DFT results

- amorphous SiO₂ with 4.1 OH/nm², gain peak (mostly the O-H stretch of OH bonded to Si) in the infrared difference spectrum (after less before, reacting groups only, field normal to the surface, 20 cm-1 line width) of the step O-H* + SiH3(NiPr2) → O-SiH3* + HNiPr2, A_cell = 1.5 nm²: r2SCAN+rVV10 (remark: such values missed their lab check in r2SCAN+rVV10; one small patch, and a learned potential made the glass; the product may have lower forms) vibrational frequency in the harmonic approximation 3753 cm^-1
- H/Si(001)-(2×1) (fully covered apart from the reacting sites), band of the umbrella of SiH3 bonded to Ge (mixed with the umbrella of SiH3 bonded to Si; one mode per cell) at the reacting site after the step Si2H6(g) → SiH3* + SiH3* (at the two atoms of one dimer (bare Si and bare Ge)), A_cell = 2.4 nm²: r2SCAN+rVV10 (remark: the product may have lower forms) vibrational frequency in the harmonic approximation 849 cm^-1, harmonic wavenumber ν̃ of the deuterated analogue (D instead of H) 630 cm^-1